rev-vdW-DF2//r2SCAN+rVV10 predicts that hydridodimethylaluminium adsorbed on a full inhibitor layer of (dimethylamino)trimethylsilane (bound by SiMe3(NMe2) + H* → SiC3H9* + C2H7N; 2.8 per nm²) on amorphous SiO2 with 4.1 OH per 100 Å² of surface (1.45 nm² cell) (remark: not checked against measurements; one patch of a glass that a learned potential made; the slab has a lower form) has an E_ads of the molecule (negative = bound) of -0.52 eV.
optB88-vdW//r2SCAN+rVV10 predicts that (cyclopentadienyl)trimethoxohafnium adsorbed on a full inhibitor layer of butanethiol (bound by BuSH + OH* → C4H9S* + H2O; 3.3 per nm²) on amorphous HfO2 with 6.7 OH per 100 Å² of surface (1.19 nm² cell) (remark: not checked against measurements; one patch of a glass that a learned potential made) has an E_ads of the molecule (negative = bound) of -0.96 eV.
RPBE//r2SCAN+rVV10 predicts that H2 adsorbed on a full inhibitor layer of butanal (bound by butanal → C4H7O* + ½ H2; 5.6 per nm²) on clean TiN (100) facet (1.78 nm² cell) (remark: r2SCAN+rVV10 missed its lab check on layers' densities and losses) has an E_ads of the molecule (negative = bound) of 0.39 eV.
rev-vdW-DF2//r2SCAN+rVV10 gives tricarbonyl(trimethylenemethane)ruthenium adsorbed on a full inhibitor layer of butyltrihydroxysilane (bound by Si(nBu)(OH)3 → SiC4H11O3* + ½ H2; 5.4 per nm²) on clean (111) surface of copper (1.48 nm² cell) (remark: not checked against measurements; the reference layer relaxed to a lower form) an E_ads of the molecule (negative = bound) of -0.22 eV.
optB88-vdW//r2SCAN+rVV10 gives H2O adsorbed on a full inhibitor layer of octylphosphonic acid (bound by OctPO3H2 → PC8H18O3* + ½ H2; 5.4 per nm²) on clean (110) surface of tungsten (1.48 nm² cell) (remark: r2SCAN+rVV10 missed its lab check on layers' densities and losses) an E_ads of the molecule (negative = bound) of -0.44 eV.